First-principles data

derived from HSE06, and from the study of a defect (r2SCAN, against HSE06's band edges, with one trapped carrier's self-interaction removed) gives Sb on Te's site in K2CuNbOTe3 [P21/c] a distance from the dopant's acceptor transition level to the nearer of the VBM and CBM of 0.83 eV.
derived from HSE06 and from a hydrogen-like model (on r2SCAN+rVV10's band mass) gives Li on Zn's site in CdZn2O3 [R3m] a distance from the dopant's acceptor transition level to the nearer of the VBM and CBM of 0.18 eV.
derived from HSE06, and from the study of a defect (r2SCAN, against HSE06's band edges, with one trapped carrier's self-interaction removed) predicts that a Mg-for-Sc substitution in ScRhO<sub>3</sub> [Ibca] has a distance from the dopant's acceptor transition level to the nearer of the VBM and CBM of 0.44 eV.
derived from HSE06, and from the study of a defect (r2SCAN, against HSE06's band edges, with one trapped carrier's self-interaction removed) gives Be on Al's site in ZnAlON [P41] a distance from the dopant's acceptor transition level to the nearer of the VBM and CBM of 1.10 eV.
derived from HSE06, and from the study of a defect (r2SCAN, against HSE06's band edges, with one trapped carrier's self-interaction removed) gives a Si-for-vanadium substitution in AcVO<sub>4</sub> [I4<sub>1</sub>/a] a distance from the dopant's acceptor transition level to the nearer of the VBM and CBM of 1.50 eV.
derived from HSE06, and from the study of a defect (r2SCAN+rVV10, against HSE06's band edges, with one trapped carrier's self-interaction removed) predicts that a Be-for-Al substitution in AlSbI<sub>4</sub>Br<sub>2</sub> [P-1] has a distance from the dopant's acceptor transition level to the nearer of the VBM and CBM of 1.15 eV.
derived from HSE06, and from the study of a defect (r2SCAN, against HSE06's band edges, with one trapped carrier's self-interaction removed) predicts that a Na-for-Cd substitution in tricadmium silicate [P4/nmm] has a distance from the dopant's acceptor transition level to the nearer of the VBM and CBM of 0.86 eV.
derived from HSE06, and from the study of a defect (r2SCAN, against HSE06's band edges, with one trapped carrier's self-interaction removed) gives a Ca-for-Dy substitution in dysprosium oxide [Ia-3] (remark: 4f levels left out) a distance from the dopant's acceptor transition level to the nearer of the VBM and CBM of 0.98 eV.
derived from HSE06, and from the study of a defect (r2SCAN, against HSE06's band edges) predicts that a Na-for-Ca substitution in Ba<sub>3</sub>Ca<sub>4</sub>H<sub>12</sub>BrCl [P-6] has a distance from the dopant's acceptor transition level to the nearer of the VBM and CBM of 1.95 eV.
derived from HSE06, and from the study of a defect (r2SCAN+rVV10, against HSE06's band edges, with one trapped carrier's self-interaction removed) gives Ge on As's site in TlAgCd2As2Se6 [I-42m] a distance from the dopant's acceptor transition level to the nearer of the VBM and CBM of 0.55 eV.
derived from HSE06, and from the study of a defect (r2SCAN, against HSE06's band edges) predicts that Na on Sr's site in Sr8Bi3SbO18 [P-1] has a distance from the dopant's acceptor transition level to the nearer of the VBM and CBM of 0.91 eV.
derived from HSE06, and from the study of a defect (r2SCAN, against HSE06's band edges, with one trapped carrier's self-interaction removed) predicts that a Li-for-Mg substitution in Mg<sub>3</sub>Al<sub>2</sub>N<sub>4</sub> [C2/c] has a distance from the dopant's acceptor transition level to the nearer of the VBM and CBM of 0.69 eV.
derived from HSE06, and from the study of a defect (r2SCAN, against HSE06's band edges, with one trapped carrier's self-interaction removed) predicts that a Mg-for-Sc substitution in ScIrO<sub>3</sub> [R-3] has a distance from the dopant's acceptor transition level to the nearer of the VBM and CBM of 0.65 eV.
derived from HSE06, and from the study of a defect (r2SCAN, against HSE06's band edges) predicts that a Sn-for-Sb substitution in CsSbSe<sub>2</sub> [P2<sub>1</sub>/c] has a distance from the dopant's acceptor transition level to the nearer of the VBM and CBM of 1.02 eV.
derived from HSE06, and from the study of a defect (r2SCAN, against HSE06's band edges, with one trapped carrier's self-interaction removed) predicts that Sb on Te's site in Rb2CuNbOTe3 [P21/c] has a distance from the dopant's acceptor transition level to the nearer of the VBM and CBM of 0.81 eV.
derived from HSE06, and from the study of a defect (r2SCAN+rVV10, against HSE06's band edges, with one trapped carrier's self-interaction removed) gives a Li-for-Zn substitution in Cd<sub>2</sub>Zn<sub>2</sub>PSe<sub>2</sub>Br [Pc] a distance from the dopant's acceptor transition level to the nearer of the VBM and CBM of 0.80 eV.
derived from HSE06, and from the study of a defect (r2SCAN+rVV10, against HSE06's band edges) predicts that K on Ba's site in BaLaH2OCl [P4/nmm] has a distance from the dopant's acceptor transition level to the nearer of the VBM and CBM of 2.05 eV.
derived from HSE06, and from the study of a defect (r2SCAN, against HSE06's band edges, with one trapped carrier's self-interaction removed) predicts that Na on Zn's site in Cs8LiZn10AsS16 [P1] has a distance from the dopant's acceptor transition level to the nearer of the VBM and CBM of 1.17 eV.
derived from HSE06, and from the study of a defect (r2SCAN, against HSE06's band edges, with one trapped carrier's self-interaction removed) predicts that Be on Al's site in Na4Ag4GaAl7O16 [P1] has a distance from the dopant's acceptor transition level to the nearer of the VBM and CBM of 1.54 eV.
derived from HSE06, and from the study of a defect (r2SCAN+rVV10, against HSE06's band edges) predicts that a P-for-S substitution in potassium sulfide [Amm2] has a distance from the dopant's acceptor transition level to the nearer of the VBM and CBM of 1.42 eV.
derived from HSE06, and from the study of a defect (r2SCAN, against HSE06's band edges, with one trapped carrier's self-interaction removed) gives Ge on As's site in KTlAl2As4S10 [P1] a distance from the dopant's acceptor transition level to the nearer of the VBM and CBM of 1.15 eV.
derived from HSE06, and from the study of a defect (r2SCAN, against HSE06's band edges) gives K on Ba's site in Ba2MgH2O2 [I4/mmm] a distance from the dopant's acceptor transition level to the nearer of the VBM and CBM of 2.05 eV.
derived from HSE06, and from the study of a defect (r2SCAN, against HSE06's band edges) gives a Li-for-Be substitution in MgBeHfS<sub>4</sub> [Pnma] a distance from the dopant's acceptor transition level to the nearer of the VBM and CBM of 0.44 eV.
derived from HSE06, and from the study of a defect (r2SCAN, against HSE06's band edges, with one trapped carrier's self-interaction removed) predicts that a Li-for-Zn substitution in Rb<sub>2</sub>Zn<sub>2</sub>O<sub>3</sub> [P2<sub>1</sub>/m] has a distance from the dopant's acceptor transition level to the nearer of the VBM and CBM of 1.28 eV.
derived from HSE06, and from the study of a defect (r2SCAN, against HSE06's band edges) predicts that a Be-for-Al substitution in YAl<sub>15</sub>N<sub>16</sub> [Pmm2] has a distance from the dopant's acceptor transition level to the nearer of the VBM and CBM of 1.58 eV.
derived from HSE06, and from the study of a defect (r2SCAN, against HSE06's band edges, with one trapped carrier's self-interaction removed) gives a B-for-C substitution in scandium carbonate [R-3c] a distance from the dopant's acceptor transition level to the nearer of the VBM and CBM of 1.81 eV.
derived from HSE06 and from a hydrogen-like model (on r2SCAN's band mass) predicts that Be on Al's site in ZnAlNS [Pca21] has a distance from the dopant's acceptor transition level to the nearer of the VBM and CBM of 0.12 eV.
derived from HSE06, and from the study of a defect (r2SCAN, against HSE06's band edges) predicts that a Li-for-Zn substitution in SrLaBiZnO<sub>6</sub> [P2<sub>1</sub>] has a distance from the dopant's acceptor transition level to the nearer of the VBM and CBM of 0.66 eV.
derived from HSE06, and from the study of a defect (r2SCAN, against HSE06's band edges) gives Ga on Ge's site in ZnGe2I6 [Cm] a distance from the dopant's acceptor transition level to the nearer of the VBM and CBM of 1.10 eV.
derived from HSE06, and from the study of a defect (r2SCAN, against HSE06's band edges) predicts that a Zr-for-Ta substitution in tantalum pentoxide [Fm-3m] has a distance from the dopant's acceptor transition level to the nearer of the VBM and CBM of 1.14 eV.
derived from HSE06 and from a hydrogen-like model (on r2SCAN's band mass) gives a Li-for-Zn substitution in chalcopyrite-type zinc germanium phosphide a distance from the dopant's acceptor transition level to the nearer of the VBM and CBM of 0.03 eV.
derived from HSE06, and from the study of a defect (r2SCAN, against HSE06's band edges) predicts that a Sn-for-Sb substitution in BiSbO<sub>3</sub> [Pna2<sub>1</sub>] has a distance from the dopant's acceptor transition level to the nearer of the VBM and CBM of 1.52 eV.